Simulation summary

* Mn5Fe2S8 (Cm): r2SCAN net moment 1.0 μB/atom
* O4RhTa (#109): HSE06 calculated band gap 2.7 eV
* BaGaLaO6Re (#215): HSE06 net moment 0.1 μB/atom
* HfS6Se6Th2Zr3 (#2): r²SCAN+rVV10 volume 24 Å³/atom
* Ru2VO5 (Pm): r²SCAN+U density 6.59 g/cm³, energy above competing phases 73 meV/atom, states at Fermi level 0.43 per eV per atom
* Si2Sr (#62): r2SCAN density 3.08 g/cm³, energy above competing phases 33 meV/atom, cohesive energy 4.10 eV/atom; vs measured: Si2Sr (P4332): density 3.401 g/cm³ (X-ray)
* BIn2Ir6 (#225): r2SCAN shear modulus 110 GPa, Young's modulus 291 GPa
* FeRh11Bi36 (P-3): r²SCAN+rVV10 bulk modulus 80 GPa
* Al6Co5Mn (#65), (110) slab: r2SCAN surface energy 2.3 J/m2
* Bi3W (#62): r²SCAN+rVV10 density 11.47 g/cm³, energy above competing phases 375 meV/atom, cohesive energy 3.63 eV/atom, states at Fermi level 0.40 per eV per atom
* FeO6Sb3 (#9): r²SCAN+U+rVV10 net moment 0.0 μB/atom
* K4Ti2ZnAs4 (P-42m): r2SCAN shear modulus 17 GPa, Young's modulus 42 GPa